{"compound": "InGaZnO₄ quenched into the amorphous state at 3 K ps⁻¹", "system": "O atom (bonded to 2 In and 2 Zn; 3.95 Å from the defect) at interstitial H (charge +1; as a hydroxyl; nearest metals In at 2.3 Å, Zn at 2.4 Å, Zn at 2.4 Å, Ga at 2.7 Å and In at 2.8 Å)", "method": "r2SCAN", "remark": "such values missed their lab check; a learned potential made the glass; includes a lasting rearrangement of the glass", "oxygen-17 quadrupolar coupling C_Q [MHz]": -2.17, "asymmetry parameter of the nuclear quadrupole interaction": 0.69}
{"compound": "amorphous In-Ga-O with In:Ga = 3:1", "system": "O atom (neighbours In at 2.04 Å (which has 5 O), In at 2.11 Å (6 O), In at 2.12 Å (6 O); 2.55 Å from the defect) at an O vacancy holding one H (charge -1; as H on metal; the missing O was bonded to 1 In and 2 Ga; nearest metals Ga at 1.7 Å, Ga at 1.9 Å, In at 2.0 Å, In at 3.2 Å and Ga at 3.2 Å)", "method": "HSE06 on r2SCAN geometries", "remark": "such values missed their lab check; a learned potential made the glass; it may ionize in a larger cell; metals trap two of the electrons, and in HSE06 such forms are almost never as stable as charge +1", "oxygen-17 quadrupolar coupling C_Q [MHz]": 3.07, "asymmetry parameter of the nuclear quadrupole interaction": 0.35}